Computed values

formula	space group	case	theory	remark	result
hexagonal niobium nitride	P-6m2	Be interstitial defect	PBEsol on r2SCAN geometries	not checked against measurements	solution energy of Be relative to bulk Be 2.16 eV
c-boron nitride	-	Sbᵢ migration, path: the lowest for long-range travel, charge -1	HSE06 hybrid DFT	not checked against measurements	activation barrier for hopping 5.70 eV
antiferrodistortive strontium titanate	-	vanadium replacing Ti, charge -1, spin 1, about C1 symmetry, nucleus: O with 1 Ti at 1.85 Å, 1 V at 2.02 Å and 3 Sr at 2.64 to 2.76 Å, 2.02 Å from the atom with the most spin	DD-PBE0 on HSE06 geometries	some of the distortion may be the host's own	¹⁷O hyperfine coupling (Axx + Ayy + Azz)/3 3.87 MHz; ¹⁷O anisotropic HFCC A_aniso (A∥ = A_iso + 2A_aniso) 0.47 MHz; CQ(¹⁷O) -1.01 MHz; Voronoi spin population of the atom 0.026 electrons
wurtzite zinc oxide	P6₃mc	Pd replacing Zn, charge +2, spin 1, about C3v symmetry, nucleus: O with 1 Pd at 2.00 Å and 3 Zn at 2.01 to 2.06 Å, 2.0 Å from the atom with the most spin, mean of 3 alike	HSE06 hybrid DFT	-	¹⁷O hyperfine coupling (Axx + Ayy + Azz)/3 -25.3 MHz; ¹⁷O anisotropic HFCC A_aniso (A∥ = A_iso + 2A_aniso) -17.0 MHz; CQ(¹⁷O) -6.02 MHz; asymmetry of the EFG tensor 0.64; Voronoi spin population of the atom 0.319 electrons; atomic s spin population ρs (PAW sphere) 0.008 electrons
clean silicon (111)-2×2 with adatoms	-	band of the antisymmetric Si-H stretch of SiH3 bonded to Si (2 modes per cell) at the reacting site after the step SiH4(g) → SiH3* + H* (at an adatom and the nearest rest atom (bare Si and bare Si)), cell area 1.5 nm²	r2SCAN+rVV10	not checked against measurements; the product may have lower forms	surface-normal component of the infrared intensity per cell 0.1 km/mol
single Ag atom adsorbed on the Cu(100) surface at a biaxial tensile strain of 3%	-	-	transition-state theory on r2SCAN+rVV10	not checked against measurements; the prefactor is assumed, and may be tenfold off	rate per path of the adatom exchange mechanism with a surface-layer atom at 25 °C 0.033 s⁻¹; rate per path of the adatom exchange mechanism with a surface-layer atom at 100 °C 20 s⁻¹; rate per path of the adatom exchange mechanism with a surface-layer atom at 250 °C 31000 s⁻¹; rate per path of the adatom exchange mechanism with a surface-layer atom at 400 °C 1.8e+06 s⁻¹
V_O–S complex near the a-HfO₂/a-In₃GaZn₂O₈ interface	-	0.1 Å from interface 1 on the amorphous HfO₂ side	HISS	one site in one model; a lower state of another sort isn't counted; a lower structure may be missing; includes a wider rearrangement of the stack; not checked against measurements	dissociation energy for release of a free S atom, EF = E_VBM of a-In₃GaZn₂O₈ 8.92 eV; binding energy of S relative to a free S atom (positive if bound), Fermi level at midgap of amorphous In₃GaZn₂O₈ 2.55 eV
MgCl₂ on ZrS₂ (antiparallel heterobilayer, AbC AcB stacking)	-	anion positions in capital letters, lowest plane first, strained to remove the lattice mismatch	optB86b-vdW	not checked against measurements	E_VBM − E_vac (top side) -6.452 eV; conduction band edge with respect to the vacuum level above the slab -5.375 eV
beta-silicon nitride	-	Ta interstitial defect, spin state with total moment 1 μB for defect charge 0 and 0 μB for defect charge -1, metastable form of the defect at charge -1	HISS	one charge is never the lowest (negative U); such values missed their lab check	reorganisation energy λ for q = 0, starting at the q = -1 equilibrium geometry 0.50 eV; HR factor, q = 0, starting at the q = -1 geometry 5.8; ħΩ (charge 0, 0/-1 configuration coordinate) 69 meV; reorganisation energy λ for q = -1, starting at the q = 0 equilibrium geometry 0.47 eV; HR factor, q = -1, starting at the q = 0 geometry 5.6; ħΩ (charge -1, 0/-1 configuration coordinate) 66 meV
N_C defect near the polar-face SiO₂/4H-SiC interface	-	4H-SiC(0001)/SiO₂, Si face, interface 1, 3.9 Å inside the SiC, site coordination 4 Si	HSE06 hybrid DFT	one site in one model; a charge may be bound only by the small cell	net spin magnetic moment in charge state 0 1 μB; nearest-neighbor distance of the N atom, to Si, charge state 0 1.838 Å; IAO charge of the N atom, charge state 0 -0.99 e; maximum Hirshfeld spin moment on a single atom (Si), charge state 0 0.24 μB
non-crystalline In–Ga–Zn oxide with [In]:[Ga]:[Zn] = 10:1:1	-	In atom (neighbours O at 2.02, 2.10, 2.11, 2.12 and 2.33 Å; nearest metal In at 3.09 Å; 4.46 Å from the defect) at an O vacancy (charge +1; the missing O was bonded to 3 In; nearest metals In at 2.2 Å, In at 2.3 Å, In at 2.8 Å, Zn at 3.6 Å and In at 3.7 Å)	r2SCAN meta-GGA	not checked against measurements; a learned potential made the glass; it may ionize in a larger cell; this method's Ga and In couplings were 30 to 70% too small in two measured radicals; the isotropic part lacks core polarization; this form is never the stable one in HSE06	isotropic ¹¹⁵In HFCC 88.1 MHz; ¹¹⁵In hyperfine coupling tensor principal component (smallest in magnitude) 84.2 MHz; ¹¹⁵In HFCC (intermediate-magnitude principal component) 84.8 MHz; A_max(¹¹⁵In) (hyperfine principal value of largest magnitude) 95.4 MHz
sandwich of non-crystalline HfO₂ between TaN(001) slabs (oxygen content raised by 4.8 atoms per nm²)	-	N atom (bonded to 5 Ta at 2.11 to 2.28 Å; 2.5 Å from the defect's centre; in the electrode's outer plane) at interstitial O (1.9 Å into the amorphous HfO2 from the electrode's outer plane) in a stack	LAK ΔSCF on r2SCAN geometries	atoms' shifts narrowly missed their lab check; one small model of the interface; the stack has a lower, rebuilt form; includes a wider rearrangement of the stack	ΔBE (N 1s, same atom, with defect minus without) -0.35 eV
bixbyite indium oxide	Ia-3	pair made of Mg replacing In and Zr replacing In, charge +1, spin 1/2, on the In site with 6 O at a mean 2.18 Å and the In site with 6 O at a mean 2.19 Å, about C1 symmetry, nucleus: Zr with 6 O at 2.05 to 2.20 Å, part of the defect, 4.98 Å from the atom with the most spin	DD-PBE0 on HSE06 geometries	-	CQ(⁹¹Zr) 33.9 MHz; Voronoi spin population of the atom 0.000 electrons
a-InGaZnO₄ obtained at a quenching rate of 3 K ps⁻¹	-	O atom (neighbours Ga at 1.83 Å (which has 4 O), Zn at 2.11 Å (5 O), In at 2.24 Å (6 O), In at 2.33 Å (6 O)), defect-free, melt-quenched sample 6, broadened by 1 eV, energy scale aligned to the experimental peak of ZnO	r2SCAN with half a core hole	not checked against measurements; a learned potential made the glass	O K-edge absorption intensity at the top of peak 1 of 3 (as a cross section) 1.18 Mb; O K-edge absorption cross section at the 2nd of 3 peaks 1.15 Mb; absolute height of the 3rd of 3 oxygen K-edge absorption peaks 0.36 Mb
a single W adatom on Au(111)	-	-	RPBE	the same calculation in r2SCAN+rVV10 missed its lab check on barriers; the adatom is metastable, as it's lower once it enters or rearranges the surface	barrier for replacement of a surface-layer atom by the adatom (exchange process) 0.062 eV
zinc-blende silicon carbide	-	Rh replacing Si, spin-polarized, total moment 1 μB at charge state 0 and 2 μB at charge state -1	HSE06 hybrid DFT	-	configuration-coordinate difference ΔQ between the q = 0 and q = -1 equilibrium geometries 0.72 amu^½ Å; largest shift in atomic position between the relaxed 0 and -1 charge states 0.06 Å